First-principles data

r²SCAN gives Be on Ga's site next to interstitial Li in zinc-blende GaAs (space group F-43m) (charge 0) a Bader charge of As (one atom 5.6 Å from the defect's centre) of -0.65 e.
r2SCAN on r2SCAN+rVV10 geometries gives a surface As atom (bonded to 2 Ga and In, and to Ga of the adsorbate; 0.4 Å below the adsorbate-free surface's top heavy atom) beside reacted GaMe3 (split into C2H6Ga (on As) and CH3 (on Ga)) on bare In0.5Ga0.5As(110) (coverage 0.69 per nm²) (remark: the alloy is an ordered stand-in; other products may be lower) a Bader charge of As (ground state) of -0.79 e and a Bader charge of As (with the core hole, counting its charge) of -0.81 e.